Simulation summary

BaMgAuZn (R3m), (11-20) surface, 4.7 Å film
functional: HSE12s+SOC
work function: 2.52 eV

MgCdHg4S6 (#8)
functional: PBEsol
longitudinal speed of sound in a polycrystal: 3.588 km/s
transverse speed of sound in a polycrystal: 1.601 km/s
elastic Debye temperature: 184.3 K

SrZnSi (#194)
functional: r²SCAN+D3(BJ)
density of states within about 0.4 eV of the Fermi level: 0.217 states/eV per atom

MgCu2O3 (Pmmn), P substituting for Mg, 12.5% P
functional: r²SCAN
lattice constant a: 4.046 Å
lattice constant b: 9.439 Å
lattice constant c: 3.104 Å
mean distance from the doped site to its 6 nearest neighbours: 1.745 Å
change in volume per atom: -0.754 %